Calculated properties

[HSE06] monoclinic RbMgMnCl6(100) surface in C2, 13.0 Å thin film: computed energy band gap = 1.91 eV
[HSE06] Sc6MoAs2 in P-62m, (10-10) surface, 18.8 Å film: computed energy band gap = 0.00 eV
[HSE06] Sc2TiB6 in P-31m, Lu substituting for Sc, 1 in 12: density of states N(E) averaged over approximately EF ± 0.4 eV = 0.215 states/eV per atom
[r²SCAN] monoclinic MnBiS2 in C2/m: density of states N(E) averaged over approximately EF ± 0.4 eV = 0.452 states/eV per atom, spin polarisation in the vicinity of the Fermi level = 68.65 %, maximum spin magnetic moment on a single atom = 3.912 Bohr magnetons
[r2SCAN+SOC] monoclinic Y5HfP6(010) surface in C2/m, 11.7 Å thin film (remark: doubtful: it includes the strain energy of another functional's geometry): γ_surf = 1.55 J m⁻²
[HSE06] orthorhombic strontium orthogermanate(010) surface in Fddd, 13.0 Å thin film: computed minimum direct energy gap = 4.154 eV
[PBEsol] tetragonal Ta5Fe(101) surface in P4/mmm, 6.0 Å thin film: density of states N(E) averaged over approximately EF ± 0.2 eV = 1.030 states/eV per atom, maximum spin magnetic moment on a single atom = 0.000 Bohr magnetons
[BLYP] post-perovskite calcium iridate: density of states N(E) averaged over approximately EF ± 0.4 eV = 0.529 states/eV per atom